HSE06 on r2SCAN geometries gives N-substituted 4H-SiC (P63mc, 2.78% of C atoms replaced, dopant density 1.3×10²¹ cm⁻³) (neutral impurity under periodic boundary conditions, hexagonal-layer site surrounded by 4 Si, site-symmetry group 3m, cell held at the undoped r2SCAN lattice, without spin-orbit coupling) (remark: this method missed its lab check; another form is close in energy, and other methods may prefer it) a Fermi level position above the VBM of 3.458 eV, an optical effective mass of the conduction electrons of 0.447 m_0 and a Drude plasma frequency of 2.04 eV.

rev-vdW-DF2 predicts that RuO4 adsorbed on Ru(0001) bearing a monolayer H overlayer in fcc hollows (coverage 0.99 per nm², reacted: RuO4H (with H from the surface, on Ru)) (remark: not checked against measurements; other products may be lower) has a reactive adsorption energy relative to the gas-phase molecule (negative = exothermic) of -1.81 eV.

r2SCAN+rVV10 predicts that a Pca2_1 ZrO2 (010) slab in vacuum (2 cation layers) (polarization axis c, lattice free to relax in plane, areas based on the as-cleaved geometry, adsorbate-free) (remark: not checked against measurements; the film left that phase as it relaxed, and what it became depends on the search) has a lower principal in-plane strain from the bulk's lattice (positive if tensile) of -10.31 %, a higher principal in-plane strain from the bulk's lattice (positive if tensile) of 7.83 % and an energy gained by relaxing the in-plane lattice of 483.0 meV per cation.

r2SCAN+rVV10 predicts that a top Al atom (originally bonded to 3 O and 3 F) carrying 2 I (the surface has 2 F fewer) on F-terminated α-Al2O3(0001) (15.3 F/nm²) (1.37 nm² supercell) has a net Bader charge on the Al atom of 2.42 e, a net Bader charge of all ligands of -1.42 e, an outward movement of the Al atom of 2.10 Å, a minimum bond length of the Al atom to the surface of 1.73 Å and a number of bonds anchoring the aluminum atom to the surface that remain of 2.

r2SCAN+rVV10 predicts that Rh2 cluster adsorbed on monolayer MoSe2 (most stable three-dimensional or standing geometry) has a d_min(Rh-Rh) in the cluster of 2.32 Å, a d_min to surface Se of 2.39 Å, a Bader charge transfer from the cluster to the support (positive when the cluster loses electrons) of 0.08 e, a Hirshfeld-partitioned net spin moment on the supported cluster of 3.3 Bohr magnetons and a cluster/support interaction energy with the isolated cluster kept at its adsorbed geometry (positive for attraction) of 2.18 eV.

LAK on r2SCAN geometries gives an O atom (neighbours In at 2.16 Å (which has 6 O), In at 2.17 Å (5 O), In at 2.30 Å (5 O), In at 2.34 Å (6 O); 3.08 Å from the defect) at an O vacancy (charge +1; the missing O was bonded to 1 In and 2 Zn; nearest metals Zn at 1.8 Å, In at 2.0 Å, Zn at 2.3 Å, In at 3.1 Å and In at 3.6 Å) in a-In-Zn-O (cation ratio In:Zn = 5:1) (remark: a learned potential made the glass; it may ionize in a larger cell; this form is never the stable one in HSE06) a Ns↑ − Ns↓ in the atom's PAW sphere of 0.006 electrons and a p-orbital spin population in the atom's PAW sphere of 0.042 electrons.

PBEsol gives a supported Ti_5 cluster on bare c-TaN(100) with a distorted substrate (lowest-energy 2D structure, lying flat) (remark: a soft, vacancy-free slab, unlike the real crystal) a d_min(Ti-Ti) in the cluster of 2.65 Å, a d_min to surface N of 1.91 Å, a Bader charge transfer from the cluster to the support (positive when the cluster loses electrons) of 2.74 e, a Hirshfeld-partitioned net spin moment on the supported cluster of 0.9 Bohr magnetons and a cluster/support interaction energy with the isolated cluster kept at its adsorbed geometry (positive for attraction) of 16.64 eV.

B2GP-PLYP-D3(BJ)//ωB97X-D3(BJ) predicts that the reaction SF2(g) + e⁻ → SF⁻(g) + F(g) (remark: not checked against measurements) has a thermochemical reaction threshold ΔE(0 K) of 1.54 eV.

DD-PBE0 on HSE06 geometries gives an oxygen self-interstitial in monoclinic InGaZnO4 (IGZO) (P2/m) (Ga and Zn ordered in rows, charge -1, spin 1/2, about Cs symmetry, nucleus: Zn with 5 O at 1.96 to 2.15 Å, 1.96 Å from the atom with the most spin, mean of 2 alike) (remark: this charge is never the stable one; the state is in doubt) a ⁶⁷Zn quadrupolar coupling constant CQ of -17.4 MHz and an integrated spin magnetization in the atom's Voronoi volume of -0.007 electrons.

transition-state theory on r2SCAN+rVV10 predicts that tricarbonyl(2,3-dimethylbutadiene)ruthenium adsorbed on bare molybdenum(110) (surface cell area 1.12 nm², p = 10 Pa) has a log10 θeq of the intact molecule at 250 °C, neglecting reactions of 0.0.

r2SCAN ΔSCF predicts that Mo on Ga's site in wurtzite GaN (P63mc) (charge +3, atom: N with 1 Mo at 1.87 Å and 3 Ga at 2.08 Å, 1.9 Å from the defect) (remark: such values missed their lab check; less sure, as charge may have moved towards the hole) has a N 1s core-level shift (CLS) referenced to the ideal bulk crystal of 2.04 eV and a final-state term of the N 1s CLS (referenced to the defect-free bulk) of -0.34 eV.

PBEsol ΔSCF on HSE06 geometries gives an O atom (bonded to 3 Si at 1.80 to 1.86 Å; 1.8 Å from the defect's centre; 2.1 Å into the amorphous Si3N4 from the interface) at a Si dangling bond (backed by three N) (charge +1; 2.0 Å into the amorphous Si3N4 from the interface) in a stack of SiO2/Si3N4 (model 2) (remark: atoms' shifts narrowly missed their lab check; one small model of the interface; a final state kept from drawing electrons into an empty level) an O 1s BE shift vs. the same atom without the defect of 2.02 eV, an O 1s chemical shift due to initial-state effects, relative to the same atom in the defect-free system of 2.28 eV and a ΔEB^final(O 1s), screening term only, vs. the same atom without the defect of -0.26 eV.